DFT results

Calculations on a surface Ru atom (bonded to H, 6 Al and 4 Ru; 0.1 Å above the adsorbate-free surface's top heavy atom; one of 2 alike) beside reacted BuSH (split into C4H9S (on Ru) and H (on Ru)) on clean RuAl(110) slab (coverage 1.00 per nm²) with PBEsol ΔSCF on r²SCAN+rVV10 geometries (remark: its lab check passed, but had no case like this; other products may be lower) yield a Ru 3d5/2 core-level shift with respect to the substrate line of -0.07 eV.